First-principles data

formula	case	method	remark	result
OH-terminated amorphous InGaZnO4 (6.9 OH nm⁻²)	band of the antisymmetric deformation of CH3 bonded to C (4 modes per cell) at the reacting site before the step O-AlMe(OiPr)* + H2O → O-Al(OH)(OiPr)* + CH4 (earlier: AlMe2(OiPr) monomer binds at O-H and loses Me as CH4), 1.2 nm² per periodic cell	r²SCAN+rVV10	not checked against measurements; one small patch, and a learned potential made the glass	infrared intensity (per cell, field normal to the surface) 6.0 km/mol
uncovered (0001) face of ruthenium	band of the symmetric Ru-Mo stretch of Mo bonded to two Cl and four Ru (mixed with the symmetric Mo-Cl stretch of Cl bonded to Mo and Ru; one mode per cell) at the reacting site after the step MoCl3* → MoCl2* + Cl* (earlier: MoCl5 dissociates at its bond to Cl, then the fragment gives Cl to the face), 1.0 nm² per periodic cell	DFT (PBEsol)	not checked against measurements; other bonds also changed, which the equation doesn't show; the product may have lower forms	infrared intensity (per cell, field normal to the surface) 3.0 km/mol
Si(100)-(2×1)-H phase with all dimers doubly occupied as H–Si–Si–H	band of the bend of SiH bonded to three Si (2 modes per cell) at the reacting site before the step Si-H* + B2H6 → Si-B2H5* + H2, 1.2 nm² per periodic cell	DFT (PBEsol)	not checked against measurements	infrared intensity (per cell, field normal to the surface) 0.1 km/mol
bare Mo(110)	band of the umbrella of CH3 bonded to Si (one mode per cell) at the reacting site after the step SiHMe3 → SiMe3* + H*, 1.1 nm² cell	rev-vdW-DF2	not checked against measurements; the product may have lower forms	infrared intensity (per cell, field normal to the surface) 1.2 km/mol
uncovered (111) face of iridium	band of the symmetric C-H stretch of CH2 bonded to C and Ir (mixed with the antisymmetric C-H stretch of CH3 bonded to C; one mode per cell) at the reacting site before the step Et* + H* → C2H6 (earlier: C2H6 dissociates at a bond to H), 1.0 nm² per periodic cell	DFT (PBEsol)	not checked against measurements	infrared intensity (per cell, field normal to the surface) 7.1 km/mol
hydroxylated (101) face of α-cristobalite SiO2 with 4.9 OH nm⁻² present as single silanols	band of the rock of CH3 bonded to N (mixed with the antisymmetric deformation of CH3 bonded to N; the 2nd highest in wavenumber of 4 such; one mode per cell) at the reacting site after the step O-H* + SiMe2(NMe2)2 → O-SiMe(NMe2)2* + CH4, 1.6 nm² per periodic cell	DFT (PBEsol)	not checked against measurements; the product may have lower forms; rough, from few k-points	infrared intensity (per cell, summed over both in-plane directions) 49 km/mol
β-Si3N4(0001) (NH2: 6.0 nm⁻², NH: 6.0 nm⁻²)	band of the N-H stretch of weakly hydrogen-bonded NH bonded to two Si (one mode per cell) at the reacting site after the step N-H* + Hf(OMe)4 → N-Hf(OMe)3* + MeOH, 1.5 nm² per periodic cell	DFT (PBEsol)	not checked against measurements; the product may have lower forms; rough, from few k-points	infrared intensity (per cell, summed over both in-plane directions) 79 km/mol
Si0.5Ge0.5(100) in which the dimer Si carries OH and the dimer Ge carries H, alternating sides along the row	band of the O-H stretch of OH bonded to Si (3 modes per cell) at the reacting site before the step O-H* + SiMe3(NMe2) → O-SiMe3* + HNMe2, 1.2 nm² per periodic cell	rev-vdW-DF2	not checked against measurements; one random arrangement of the alloy	infrared intensity (per cell, field normal to the surface) 38 km/mol
uncovered (111) face of rhodium	band of the skeletal bend at N bonded to two C and two Rh (mixed with the skeletal bend at Rh bonded to N and 9 Rh; the lower in wavenumber of 2 such; one mode per cell) at the reacting site before the step NMe2* + H* → HNMe2 (earlier: HNMe2 dissociates at a bond to H), 1.0 nm² per periodic cell	r²SCAN+rVV10	not checked against measurements	infrared intensity (per cell, field normal to the surface) 0.0 km/mol
HfO2(-111) (monoclinic, hydroxylated, terminal OH 2.3/nm², bridging OH 2.3/nm²)	band of the antisymmetric deformation of CH3 bonded to S (2 modes per cell) at the reacting site after the step OH* + MeSO3H → O3SMe* + H2O, 1.3 nm² per periodic cell	r²SCAN+rVV10	not checked against measurements; the product may have lower forms	infrared intensity (per cell, field normal to the surface) 1.2 km/mol
(10-10) face of AlN whose topmost Al atoms each carry one OH and whose topmost N atoms each carry one H	band of the O-H stretch of weakly hydrogen-bonded OH bonded to Al (4 modes per cell) at the reacting site before the step O-H* + HfCl4 → O-HfCl3* + HCl, 0.9 nm² per periodic cell	HSE06-D3(BJ)	not checked against measurements; this method's intensities are noisy here, and weak ones by twofold or more	infrared intensity (per cell, field normal to the surface) 66 km/mol
hydroxylated α-Al2O3(0001), with 15.3 bridging OH per nm²	band of the wag of CH2 bonded to C and Ru (mixed with the bend of OH bonded to two Al; 2 modes per cell) at the reacting site after the step Ru(dmbd)(CO)3 → Ru(dmbd)(CO)2* + CO (dmbd = 2,3-dimethylbutadiene), 1.4 nm² cell	DFT (PBEsol)	not checked against measurements; the product may have lower forms	infrared intensity (per cell, field normal to the surface) 8.6 km/mol
bare rutile SnO2(110)	band of the antisymmetric Sn-O stretch of O bonded to Hf and three Sn (the lower in wavenumber of 2 such; one mode per cell) at the reacting site after the step HfCl4 → HfCl3* + Cl*, 1.3 nm² cell	rev-vdW-DF2	not checked against measurements; the product may have lower forms; less sure, as it couples to atoms that were held	infrared intensity (per cell, field normal to the surface) 0.0 km/mol
otherwise H-terminated Ge(110)	band of the antisymmetric P-H stretch of PH2 bonded to Ge (one mode per cell) at the reacting site after the step PH3(g) → PH2* + H* (at two bonded surface atoms (bare Ge and bare Ge)), 1.4 nm² per periodic cell	r²SCAN+rVV10	not checked against measurements; the product may have lower forms	infrared intensity (per cell, field normal to the surface) 0.2 km/mol